Computed values

non-crystalline In-Ga oxide of metal composition In:Ga = 3:1, O atom (bonded to 1 In and 2 Ga; 3.52 Å from the defect) at interstitial H (charge -1; as a hydroxyl; nearest metals Ga at 2.5 Å, Ga at 2.5 Å, In at 2.5 Å, In at 2.6 Å and In at 2.7 Å) by r²SCAN (remark: not checked against measurements; a learned potential made the glass; metals trap two of the electrons, and in HSE06 such forms are almost never as stable as charge +1; without the cell's charged background, about 0.2 eV higher per unit of positive charge; with the core hole its sign may differ) => initial-state O 1s binding-energy shift (relative to its element's mean in the defect-free film) -0.19 eV, initial-state O 1s binding-energy shift (relative to the same atom without the defect) 0.00 eV
a-InGaZnO4 model prepared by cooling at 3 K/ps, O atom (neighbours Ga at 1.83 Å (which has 5 O), Zn at 2.03 Å (4 O), In at 2.14 Å (6 O), In at 2.25 Å (5 O); 3.19 Å from the defect) at an O vacancy (charge 0; the missing O was bonded to 2 In and 1 Ga; nearest metals Ga at 1.6 Å, In at 1.8 Å, In at 2.4 Å, Ga at 3.3 Å and Zn at 3.4 Å) by r²SCAN (remark: not checked against measurements; a learned potential made the glass; with the core hole its sign may differ) => initial-state O 1s binding-energy shift (relative to its element's mean in the defect-free film) 0.04 eV, initial-state O 1s binding-energy shift (relative to the same atom without the defect) -0.32 eV
amorphous In-Ga-Zn oxide (In:Ga:Zn = 2:1:1), O atom (bonded to 4 In; 3.72 Å from the defect) at interstitial H (charge -1; as a hydroxyl; nearest metals In at 2.5 Å, In at 2.7 Å, Zn at 2.8 Å, Zn at 2.8 Å and In at 2.9 Å) by r²SCAN (remark: not checked against measurements; a learned potential made the glass; the structure isn't a minimum in HSE06; metals trap two of the electrons, and in HSE06 such forms are almost never as stable as charge +1; includes a lasting rearrangement of the glass; without the cell's charged background, about 0.2 eV higher per unit of positive charge; with the core hole its sign may differ) => initial-state O 1s binding-energy shift (relative to its element's mean in the defect-free film) 0.45 eV, initial-state O 1s binding-energy shift (relative to the same atom without the defect) 0.12 eV
amorphous Ga2O3, O atom (bonded to 4 Ga; to 3 Ga without the defect; 3.98 Å from the defect) at an O vacancy (charge +2; the missing O was bonded to 3 Ga; nearest metals Ga at 2.0 Å, Ga at 2.1 Å, Ga at 2.7 Å, Ga at 3.0 Å and Ga at 3.0 Å) by r²SCAN (remark: not checked against measurements; a learned potential made the glass; without the cell's charged background, about 0.2 eV higher per unit of positive charge; with the core hole its sign may differ) => initial-state O 1s binding-energy shift (relative to its element's mean in the defect-free film) 0.57 eV, initial-state O 1s binding-energy shift (relative to the same atom without the defect) 0.67 eV